First-principles data

the learned potential PET-MAD, at its own relaxed structure and not DFT's gives Re2ZrBC (Cmcm, orthorhombic) a volume after relaxation with a machine learning potential of 12.53 Å^3/atom, a MLIP formation energy (MLIP-relaxed structures) of -0.491 eV atom⁻¹ and a ML-potential decomposition energy (negative if stable, all structures relaxed with the same potential) of 81 meV per atom. r2SCAN gives oldhamite (calcium sulphide) a mass density of 2.59 g/cm³, a decomposition energy (negative if stable) of -399 meV per atom and a cohesive energy of 4.98 eV atom⁻¹. Measurements on CaS (Fm-3m) find a density of 2.58 g/cm³ (oldhamite, cubic) and a cohesive energy of 4.85 eV per atom (rock-salt). r2SCAN predicts that the (10-12) surface plane of SnAgY (P63mc, hexagonal) has a surface energy of 1.12 J/m². RPBE gives the (0001) surface of MgRh3Te6 (R-3) (remark: on (0001), nearest to Mg and Te) a dissociative chemisorption energy of CH4 with fragments on neighbouring sites at the RPBE level of 1.32 eV.